Compound  Space group  System  Theory  Remark  Result
diamond cubic Si  Fd-3m, No. 227  substitutional F (FSi)  DD-RSH-CAM  -  photoluminescence linewidth at 300 K for recombination of a conduction-band electron with the defect in charge state +1 0.19 eV
ordered In0.125Al0.875N  Cm, No. 8  Cr dopant on an In site (CrIn), ordered phase of the alloy  DD-RSH-CAM  this method missed its lab check on levels  photoluminescence linewidth at 300 K for recombination of a conduction-band electron with the defect in charge state +1 0.75 eV
α-Si3N4  -  As in an interstitial position (As_i)  HSE06 hybrid DFT  a lower state may be missing; this method missed its lab check on levels  photoluminescence linewidth at 300 K for recombination of a valence-band hole with the defect in charge state -1 0.70 eV
wurtzite AlN  -  Re dopant on an Al site (ReAl)  HSE06 hybrid DFT  -  photoluminescence linewidth at 300 K for recombination of a valence-band hole with the defect in charge state 0 0.58 eV
cubic TiSrO3  -  Hf dopant on a Sr site (HfSr)  DD-RSH-CAM  -  photoluminescence linewidth at 300 K for recombination of a valence-band hole with the defect in charge state +1 0.75 eV
ordered Ga0.125Al0.875N  Cm, No. 8  Ru dopant on an Al site (RuAl), alloy with ordered site occupancy, 4b crystallographic site with 4 adjacent nitrogen atoms, 1.89 Å away on average  DD-RSH-CAM  -  photoluminescence linewidth at 300 K for recombination of a valence-band hole with the defect in charge state 0 0.62 eV
m-ZrO2  -  W dopant on a Zr site (WZr)  HSE06 hybrid DFT  -  photoluminescence linewidth at 300 K for recombination of a valence-band hole with the defect in charge state +1 0.66 eV
zinc-blende BN  -  Na dopant on a B site (NaB)  DD-RSH-CAM  -  photoluminescence linewidth at 300 K for recombination of a conduction-band electron with the defect in charge state -1 0.71 eV
GaInZnO4  R3m, No. 160  W dopant on a Ga site (WGa)  HSE06 hybrid DFT  -  photoluminescence linewidth at 300 K for recombination of a valence-band hole with the defect in charge state +2 0.71 eV
diamond (C)  -  Na in an interstitial position (Na_i)  HSE06 hybrid DFT  the carriers may be the host's own; a lower state may be missing; this method missed its lab check on levels  photoluminescence linewidth at 300 K for recombination of a valence-band hole with the defect in charge state 0 0.72 eV
corundum (Al2O3)  -  Re dopant on an Al site (ReAl)  DD-RSH-CAM  -  photoluminescence linewidth at 300 K for recombination of a valence-band hole with the defect in charge state 0 0.79 eV
ferroelectric NbLiO3  R3c, No. 161  F dopant on an O site (FO)  DD-RSH-CAM  this method missed its lab check on levels  photoluminescence linewidth at 300 K for recombination of a valence-band hole with the defect in charge state 0 0.77 eV
ordered In0.75Al0.25As  P-43m, No. 215  Sb dopant on an Al site (SbAl), ordered phase of the alloy  HSE06 hybrid DFT  -  photoluminescence linewidth at 300 K for recombination of a valence-band hole with the defect in charge state +1 0.26 eV
ordered Hf0.5Zr0.5O2  P21, No. 4  C dopant on a Hf site (CHf), ordered phase of the alloy  DD-RSH-CAM  a charge may not be stable  photoluminescence linewidth at 300 K for recombination of a conduction-band electron with the defect in charge state +1 0.75 eV
YAG (Al5Y3O12)  -  W dopant on an Y site (WY)  HSE06 hybrid DFT  -  photoluminescence linewidth at 300 K for recombination of a conduction-band electron with the defect in charge state +2 0.78 eV
tetragonal TiPbO3  P4mm, No. 99  Y dopant on a Pb site (YPb)  DD-RSH-CAM  this method missed its lab check on levels  photoluminescence linewidth at 300 K for recombination of a valence-band hole with the defect in charge state 0 0.71 eV